DFT results

formula; case; theory; remark; result
adsorbed SiH4 on a fluorinated monoclinic HfO2 (-111) surface carrying 18.3 F atoms per nm²; intact molecule, surface coverage 0.76 nm^-2; rev-vdW-DF2//r²SCAN+rVV10; "not checked against measurements; the surface is metastable, as it has a lower form"; ΔE_ads (negative means binding) -0.22 eV
cyclo[CH2CH2CH2CH2CH2CH2CHCH] adsorbed on Rh(211); -; optB88-vdW//rev-vdW-DF2; the same calculation in rev-vdW-DF2 missed its lab check; "binding energy to the surface (negative if bound) -2.10 eV; ΔE_form (ref. CH4(g) and H2(g)) 4.72 eV"
Zn(C2H5)(hexafluoroacetylacetonato) on the (0001) surface of ruthenium; hfac: hexafluoroacetylacetonate; RPBE//rev-vdW-DF2; the same calculation in rev-vdW-DF2 missed its lab check; "binding energy to the surface (negative if bound) -0.13 eV; reaction energy of formation from solid zinc and the gases CH4, H2O, HF and H2 12.73 eV"
SiMe4 adsorbed on TiN(111), with a full layer of NH in the places of the next N; intact molecule, surface coverage 1.08 nm^-2; rev-vdW-DF2; "not checked against measurements; an idealized termination"; ΔE_ads (negative means binding) -0.40 eV
AlMe2Cl adsorbed on a free monolayer of MoS2, with one top S in 16 missing; intact molecule, surface coverage 0.72 nm^-2; r²SCAN+rVV10; "not checked against measurements; counts from the monomer, though the vapour can be largely dimers"; ΔE_ads (negative means binding) -0.71 eV
SiH2I2 adsorbed on α-quartz SiO2(0001) with 9.7 geminal silanols per nm²; coverage 0.70 per nm², intact; RPBE-D3//r²SCAN+rVV10; the same calculation in r2SCAN+rVV10 missed its lab check; ΔE_ads (negative means binding) -0.39 eV
C2H2/H/Si0.5Ge0.5(100)-(2×1) with 1 ML H, i.e. one H per surface dimer atom; intact molecule, surface coverage 0.82 nm^-2; RPBE-D3//r²SCAN+rVV10; "not checked against measurements; one random arrangement of the alloy; at best metastable, as a reacted form is lower in r2SCAN+rVV10"; ΔE_ads (negative means binding) -0.15 eV
TiCp2Me2 adsorbed on hydroxylated α-Al2O3(0001), with 15.3 bridging OH per nm²; intact molecule, surface coverage 0.73 nm^-2; r²SCAN+rVV10; not checked against measurements; ΔE_ads (negative means binding) -0.86 eV